Simulation summary

- (101) surface of α-cristobalite SiO2 with 4.9 Q³ silanols/nm², band of the bend of OH bonded to Si (mixed with the Si-O stretch of OH bonded to Si; one mode per cell) at the reacting site after the step O-MoCl4* + N2H4 → O-MoCl3(NHNH2)* + HCl (earlier: MoCl5 binds at O-H and loses Cl as HCl), 1.6 nm² per periodic cell: r2SCAN+rVV10 (remark: not checked against measurements; the product may have lower forms) IR intensity per cell with the field normal to the surface 26 km/mol